First-principles data

When SrLa3Ag2Zn2 (Cm) is calculated with HSE06 (remark: doubtful: the cell and its end members may not have kept one structure), the energy of mixing from Sr2AgZn and La2AgZn in the Amm2 structure is 5.370 meV/atom.